- trigonal Co2NiSi3 in #164: DFT (PBE) heat of formation -0.38 eV per atom
- hexagonal YRu3Si2 in #191: DFT (r2SCAN) (remark: doubtful: it includes the strain energy of another functional's geometry) heat of formation -0.69 eV per atom
- tetragonal calcium digermanide in #139: DFT (LDA) heat of formation -0.34 eV per atom
- monoclinic Cd4SSeTe2 in #6: revPBE+D3(BJ) heat of formation -0.41 eV per atom